Computed values

Formula	Space group	Functional	V/N [Å³ per atom]
Mg₃Se₅Zn₂	No. 166	MACE-MPA-0 (machine-learned potential)	20